DFT results

We ran LDA on anatase-type TiO2 doped with 1 Ti-site Y and 1 O-site F per 8 formula units (energetically most favorable arrangement found, no external stress, Cm space group, axes of the anatase parent cell with a ≤ b) (remark: not checked against measurements; functionals give different space groups; the cell is polar, so this may be a frozen ferroelectric's response; includes local shifts around the defects) and found that its ionic dipole moment per unit volume from formal charges is 5.8 μC cm⁻².
When Hf-doped SrTiO3 perovskite (1 Hf replacing Ti per 4 f.u.) (P1 phase, (111) thin film with -2% in-plane biaxial strain, axes apc ≤ bpc ≤ cpc) is calculated with GGA-PBEsol (remark: not checked against measurements; for one orientation of the dopants; the cell is polar, so this may be a frozen ferroelectric's response; omits the quantum motion that keeps real SrTiO3 non-polar; includes local shifts around the defects), the ionic dipole moment per unit volume from formal charges is 7.5 μC cm⁻².
We ran r²SCAN+rVV10 on Hf-doped BaTiO3 perovskite (5 Hf replacing Ti per 8 f.u.) (one quasi-random cell, stress-free, space group Amm2, pseudocubic axes a ≤ b ≤ c) (remark: not checked against measurements; the cell is polar, so this may be a frozen ferroelectric's response; includes local shifts around the defects) and found that its ionic dipole moment per unit volume from formal charges is 9.2 μC cm⁻².
When the Ruddlesden-Popper phase Sr3Ti2O7 with 1 Hf substituted for Ti in a cell of 2 formula units (stress-free, space group C2, the ideal Ruddlesden-Popper cell's axes a ≤ b) is calculated with r²SCAN+rVV10 (remark: not checked against measurements; the cell is polar, so this may be a frozen ferroelectric's response; includes local shifts around the defects), the ionic dipole moment per unit volume from formal charges is 1.2 μC cm⁻².
We ran r²SCAN+rVV10 on rutile-type TiO2 with 2 substitutional Al on the Ti sublattice and 1 vacancy on the O sublattice per 8-formula-unit cell (fully strained (110) epilayer on SnO2, lowest-energy configuration sampled, SG P1, axes as in ideal rutile, a ≤ b) (remark: not checked against measurements; the cell is polar, so this may be a frozen ferroelectric's response; undoped rutile TiO2 comes out much too soft; includes local shifts around the defects) and found that its ionic dipole moment per unit volume from formal charges is 11.2 μC cm⁻².
When anatase TiO2 with 1 Te for Ti in 8 formula units (stress-free, space group Cm, the ideal anatase cell's axes a ≤ b) is calculated with GGA-PBEsol (remark: not checked against measurements; functionals disagree on whether it's polar; the cell is polar, so this may be a frozen ferroelectric's response; includes local shifts around the defects), the ionic dipole moment per unit volume from formal charges is 4.5 μC cm⁻².
When rutile-phase TiO2 containing 1 B and 1 Ta in place of Ti atoms per 8 formula units (most stable configuration found, cell and ions fully relaxed, P1 symmetry, ideal rutile axes (a ≤ b)) is calculated with GGA-PBEsol (remark: not checked against measurements; the cell is polar, so this may be a frozen ferroelectric's response; undoped rutile TiO2 comes out much too soft; includes local shifts around the defects), the ionic dipole moment per unit volume from formal charges is 24.2 μC cm⁻².
We ran LDA on perovskite CaTiO3 with 2 Nb for Ti and 1 Ca vacancy in 8 formula units (lowest arrangement found, stress-free, space group P1, pseudocubic axes a ≤ b ≤ c) (remark: not checked against measurements; the cell is polar, so this may be a frozen ferroelectric's response; includes local shifts around the defects) and found that its ionic dipole moment per unit volume from formal charges is 12.6 μC cm⁻².
We ran LDA on (La, Al) co-substituted perovskite SrTiO3 (1 La on Sr sites and 1 Al on Ti sites per 4 formula units) (lowest-energy arrangement identified, (001) epitaxial film, biaxial misfit strain 0%, P1, apc ≤ bpc) (remark: not checked against measurements; for one orientation of the dopants; the cell is polar, so this may be a frozen ferroelectric's response; omits the quantum motion that keeps real SrTiO3 non-polar; includes local shifts around the defects) and found that its ionic dipole moment per unit volume from formal charges is 2.4 μC cm⁻².
We ran LDA on anatase-phase TiO2 with 1 Y substituted for Ti and 1 H inserted interstitially in a cell of 16 formula units (most stable configuration found, fully relaxed, Pm symmetry, ideal anatase axes, a ≤ b) (remark: not checked against measurements; the cell is polar, so this may be a frozen ferroelectric's response; its symmetry isn't settled; includes local shifts around the defects) and found that its ionic dipole moment per unit volume from formal charges is 1.1 μC cm⁻².
We ran r²SCAN+rVV10 on Hf-doped SrTiO3 perovskite (1 Hf replacing Ti per 4 f.u.) ((001) film coherently strained to SrMoO3, space group P1, pseudocubic axes with a ≤ b) (remark: not checked against measurements; for one orientation of the dopants; the cell is polar, so this may be a frozen ferroelectric's response; omits the quantum motion that keeps real SrTiO3 non-polar; includes local shifts around the defects) and found that its ionic dipole moment per unit volume from formal charges is 13.8 μC cm⁻².
When perovskite-phase SrTiO3 with 1 strontium substituted for titanium and 1 oxygen vacancy for every 8 formula units (zero-stress geometry in P1, lowest-energy atomic arrangement found, axes chosen so that apc ≤ bpc ≤ cpc) is calculated with r²SCAN+rVV10 (remark: not checked against measurements; the cell is polar, so this may be a frozen ferroelectric's response; omits the quantum motion that keeps real SrTiO3 non-polar; includes local shifts around the defects), the ionic dipole moment per unit volume from formal charges is 28.1 μC cm⁻².
When (La, N) co-substituted perovskite CaTiO3 (1 La on Ca sites and 1 N on O sites per 8 formula units) (zero-stress geometry in P1, lowest-energy atomic arrangement found, axes chosen so that apc ≤ bpc ≤ cpc) is calculated with LDA (remark: not checked against measurements; functionals disagree on how polar it is; the cell is polar, so this may be a frozen ferroelectric's response; includes local shifts around the defects), the ionic dipole moment per unit volume from formal charges is 2.5 μC cm⁻².
When La-doped anatase TiO2 with 2 La substituting for Ti and 1 oxygen vacancy per 24 formula units (lowest-energy ordering found, stress-free Pmm2 structure, ideal anatase setting with a ≤ b) is calculated with r²SCAN+rVV10 (remark: not checked against measurements; the anatase cell is partly reconstructed; an anion lies between two sites, so this means little; the cell is polar, so this may be a frozen ferroelectric's response; its symmetry isn't settled; includes local shifts around the defects), the ionic dipole moment per unit volume from formal charges is 25.0 μC cm⁻².
When (Y, Al) co-substituted perovskite SrTiO3 (3 Y on Sr sites and 3 Al on Ti sites per 8 formula units) (P1, one SQS, σij = 0, pseudocubic frame with a ≤ b ≤ c) is calculated with LDA (remark: not checked against measurements; the cell is polar, so this may be a frozen ferroelectric's response; omits the quantum motion that keeps real SrTiO3 non-polar; includes local shifts around the defects), the ionic dipole moment per unit volume from formal charges is 8.1 μC cm⁻².
When the 4-formula-unit perovskite SrTiO3 cell containing 2 N in place of O and 1 vacant O site (zero-stress geometry in P1, lowest-energy atomic arrangement found, axes chosen so that apc ≤ bpc ≤ cpc) is calculated with r²SCAN+rVV10 (remark: not checked against measurements; the cell is polar, so this may be a frozen ferroelectric's response; omits the quantum motion that keeps real SrTiO3 non-polar; includes local shifts around the defects), the ionic dipole moment per unit volume from formal charges is 10.0 μC cm⁻².
We ran r²SCAN+rVV10 on TiO2 (rutile) ((110) film strained 50% of the way to the lattice of RuO2, space group Cmm2, the ideal rutile cell's axes a ≤ b) (remark: not checked against measurements; functionals disagree on how polar it is; the cell is polar, so this may be a frozen ferroelectric's response; undoped rutile TiO2 comes out much too soft) and found that its ionic dipole moment per unit volume from formal charges is 12.8 μC cm⁻².
We ran r²SCAN+rVV10 on perovskite-phase BaTiO3 with 2 aluminum substituted for titanium and 1 oxygen vacancy for every 8 formula units (minimum-energy configuration among those sampled, fully optimized, P4mm symmetry, a ≤ b ≤ c in pseudocubic notation) (remark: not checked against measurements; the cell is polar, so this may be a frozen ferroelectric's response; includes local shifts around the defects) and found that its ionic dipole moment per unit volume from formal charges is 16.3 μC cm⁻².
When a rutile cell of 8 TiO2 formula units with 1 Ti replaced with Al and 1 H inserted interstitially (fully strained (110) epilayer on SnO2, lowest-energy configuration sampled, SG P1, axes as in ideal rutile, a ≤ b) is calculated with GGA-PBEsol (remark: not checked against measurements; the cell is polar, so this may be a frozen ferroelectric's response; undoped rutile TiO2 comes out much too soft; includes local shifts around the defects), the ionic dipole moment per unit volume from formal charges is 19.5 μC cm⁻².
We ran r²SCAN+rVV10 on rutile-type TiO2 with 2 substitutional Al on the Ti sublattice and 1 vacancy on the O sublattice per 16-formula-unit cell (lowest arrangement found, (110) film at 0% biaxial strain, space group Fmm2, the ideal rutile cell's axes a ≤ b) (remark: not checked against measurements; functionals disagree on whether it's polar; for one orientation of the dopants; the cell is polar, so this may be a frozen ferroelectric's response; undoped rutile TiO2 comes out much too soft; includes local shifts around the defects) and found that its ionic dipole moment per unit volume from formal charges is 7.6 μC cm⁻².
We ran LDA on Ba-doped SrTiO3 perovskite (1 Ba replacing Sr per 4 f.u.) ((001)-oriented film under +1% biaxial strain, space group Pm, pseudocubic axes with a ≤ b) (remark: not checked against measurements; for one orientation of the dopants; the cell is polar, so this may be a frozen ferroelectric's response; omits the quantum motion that keeps real SrTiO3 non-polar; includes local shifts around the defects) and found that its ionic dipole moment per unit volume from formal charges is 17.6 μC cm⁻².
We ran r²SCAN+rVV10 on a rutile TiO2/GeO2 (110) superlattice (1 and 1 cation planes in turn, stress-free, space group Pmmm, the ideal rutile cell's axes a ≤ b) (remark: not checked against measurements; functionals disagree on whether it's polar; undoped rutile TiO2 comes out much too soft) and found that its ionic dipole moment per unit volume from formal charges is 0.0 μC cm⁻².
We ran r²SCAN+rVV10 on rutile-type TiO2 with 2 substitutional Al on the Ti sublattice and 1 vacancy on the O sublattice per 16-formula-unit cell (lowest-energy configuration found, (110) film strained 50% of the way to the MoO2 lattice, space group Cm, ideal rutile axes with a ≤ b) (remark: not checked against measurements; the rutile cell can't hold a distortion that may lower it; for one orientation of the dopants; the cell is polar, so this may be a frozen ferroelectric's response; undoped rutile TiO2 comes out much too soft; includes local shifts around the defects) and found that its ionic dipole moment per unit volume from formal charges is 8.5 μC cm⁻².
We ran r²SCAN+rVV10 on rutile TiO2 with 2 Sb for Ti and 2 N for O in 8 formula units (lowest arrangement found, stress-free, space group Imm2, the ideal rutile cell's axes a ≤ b) (remark: not checked against measurements; functionals disagree on whether it's polar; the cell is polar, so this may be a frozen ferroelectric's response; undoped rutile TiO2 comes out much too soft; includes local shifts around the defects) and found that its ionic dipole moment per unit volume from formal charges is 7.3 μC cm⁻².